| Crystal | Symmetry | Case | Theory | Remark | Result |
|---|---|---|---|---|---|
| Cr₄GaNb | F4̄3m | neutral vacancy on the niobium sublattice, 24-site supercell, all Δμ = 0 relative to the elemental phases | r2SCAN | - | E_f 4.84 eV |
| Ag3NO3Se | R3c | P substituting for Se, 1 in 4 | r2SCAN | - | net spin magnetization integrated over the cell 1 μB; largest local magnetic moment (spin contribution) 0.230 μB |
| ScFeAl5 | P4/mmm | Os substituting for Fe, 1 in 4 | PET-OMat-S (machine-learned potential) | - | substitutional energy -0.38 eV |
| NZnZr₃ | Cmcm | (110) surface plane, 12.7 Å thick film | BEEF-vdW | - | density of states within about 0.2 eV of the Fermi energy 0.928 states/eV per atom |
| C3N2H4I | C2/m | - | LDA | doubtful | directional harmonic mean hole mass ⟨1/mh*⟩⁻¹ 2.651 m₀ |
| Br₆Cs₂HgPd | I4/mmm | substitutional sulfur impurity at the bromine site (next to 1 Pd), 1 out of 24 | HSE06 | - | substitutional energy 1.94 eV |
| Hf2ZrSiC4 | P3m1 | Al substituting for Si, 1 in 4 | HSE06 | - | calculated largest gap near EF 1.375 eV; calculated E_LUMO − E_HOMO 0.153 eV; net spin magnetization integrated over the cell 1 μB; largest local magnetic moment (spin contribution) 0.200 μB |
| Ru₄Ti₃Zn | R3̄m | (112̄0) surface plane, 8.6 Å thick film | r2SCAN | - | surface energy γ 2.54 J m⁻² |
| N₂ScY | R3m | neutral vacancy on the scandium sublattice (site 2 of 4), periodic cell with 48 atoms | r2SCAN+D3(BJ) | doubtful: the moment doesn't fit the electron count, so bands are partly filled on this k-mesh | net spin magnetization integrated over the cell 2.136 μB; largest local magnetic moment (spin contribution) 0.286 μB |
| Al₈Ir₂Rh | Immm | - | r2SCAN | - | a 3.972 Å; lattice constant b 7.189 Å; lattice parameter c 11.47 Å; ρ 7.130 g/cm3; average nearest-neighbor distance ⟨dNN⟩ 2.589 Å; shortest nearest-neighbor distance 2.580 Å |
| SrScAgTe3 | P21/m | Cd substituting for Ag, 1 in 4 | HSE06 | - | calculated largest gap near EF 1.082 eV; calculated E_LUMO − E_HOMO 0.000 eV |
| Au₆CuInSn₈ | P3̄m1 | neutral vacancy on the gold sublattice (next to 1 Au and 6 Sn), 48-site supercell, all Δμ = 0 relative to the elemental phases | HSE06 | doubtful: it includes the strain energy of another functional's geometry | E_f 0.89 eV |
| AgAl | - | (100) surface slab, slab thickness ca. 9 Å, Miller indices {110} in the underlying cubic lattice, Sn substitution at the outermost Al positions | vdW-DF2 | doubtful | density of states within about 0.2 eV of the Fermi energy 0.340 states/eV per atom |
| FeGa₃ | P4₂/mnm | substitutional platinum impurity at the gallium site (3-fold site), 8.33% Pt doping | SCAN | doubtful: the moment doesn't fit the electron count, so bands are partly filled on this k-mesh | net spin magnetization integrated over the cell 4.258 μB; largest local magnetic moment (spin contribution) 1.390 μB |
| B₂NP | P4̄m2 | - | HISS | - | calculated min. direct gap 2.692 eV |
| AlO₃Pr | R3̄c | (112̄0) surface plane, 5.3 Å thick film | r2SCAN | - | VBM depth below vacuum 4.39 eV |